Simulation summary

HSE06@PBE gives an InGaN2(100) slab (Pmn2_1) (8.5 Å thick film) an electron affinity χ of 4.55 eV.

r²SCAN gives a Ga6P3Sb2As(100) slab (C2) (18.4 Å thick film) a surface energy γ of 0.62 J/m2.

PET-OMat-S+D3(BJ) (machine-learned potential) predicts that a freestanding sheet of Mo2S3Se (Pm) (2 layers thick) has a cleavage energy E_cl of 0.53 J/m2.

PBE gives WMoAl10 (P312) a compression modulus of 122 GPa.

PBE predicts that a CuAuSn(001) slab (I4/mmm) (13.0 Å thick film) has an average distance from each atom to its closest neighbor of 2.745 Å, a slab thickness between the outermost nuclei of 10.58 Å and a minimum atomic pair distance r_min of 2.674 Å.

LDA predicts that a FeCoNi(100) slab (Imm2) (3.6 Å thick film) has a calculated band gap E_g of 0.00 eV.

LDA gives PtNi6 (C2/m) a near-Fermi-level density of states (DOS, window half-width ≈ 0.2 eV) of 1.617 states/eV per atom, a spin polarisation near the Fermi level of -73.82 % and a maximum site-projected spin moment of 0.684 Bohr magnetons.

PBE gives a Zr-on-Hf substitution (Zr_{Hf}) in hafnium(III) nitride (P6_3/mmc) (25% Zr doping, -3% biaxial strain in the (0001) plane) an a-axis length of 3.056 Å, a lattice parameter c of 5.549 Å, a mean distance between the dopant and its 6 nearest neighbours of 2.266 Å and a ΔV/V (per-atom volumes) of 0.448 %.

PBE gives a freestanding sheet of WMo2S6 (Cm) (1-layer-thick film) an electron effective mass of 0.42 m₀.

r²SCAN predicts that Fe2CoNiAl4 (P4/mmm) has a near-Fermi-level density of states (DOS, window half-width ≈ 0.4 eV) of 0.359 states/eV per atom and an enthalpy of mixing ΔH_mix from the Fm-3m end members FeNiAl2 and FeCoAl2 of -15.44 meV per atom.

PBE0 gives a zircon-type yttrium(III) phosphate(110) slab (9.7 Å thick film) an ionization potential (IP) of 8.90 eV.

PBE predicts that a rock salt stannous telluride(001) slab (19.2 Å thick film) has an electron affinity χ of 3.73 eV. Experiment gives SnTe (cubic, Fm-3m) an electron affinity of 4.5 eV (298 K).

optB88-vdW gives a neutral Ge-on-Co antisite in CoNiGe4 (R-3m) (24-atom cell, from the pure elements) (remark: doubtful: it includes the strain energy of another functional's geometry) an E_form of 2.76 eV.

PBE+D3(BJ) gives HfSSe (C2/m) (remark: doubtful: it relaxed to a cell whose proportions differ from the given one's by over 8%) a volume of 22.9 A^3/atom.

PBE predicts that a neutral Mg vacancy in MgCdSe2 (P3m1) (36-atom cell, from the pure elements) has an E_form of 4.87 eV.

vdW-DF-C09 predicts that InGaAl2O6 (Cm) has a volume of 10.9 A^3/atom.